DFT results

- LiPt(SO4)2 (C2/m): r2SCAN energy offset ΔE to the next same-spin valence band 0.36 eV
- ZrTiCo (Imma): r2SCAN total magnetic moment per atom 0.00 μB/atom
- Sr-Cu-Ga compound SrCuGa3 (I4mm): r2SCAN worst-axis ρ_0λ 15.4 ×10⁻¹⁶ Ω m²
- CaLaRhCu (Amm2): r2SCAN ε_2^inter(0.5 eV) 47, ε_2^inter(0.75 eV) 37, ε_2^inter(1 eV) 23, ε_2^inter(1.25 eV) 21, ε_2^inter(1.5 eV) 17, ε_2^inter(2 eV) 18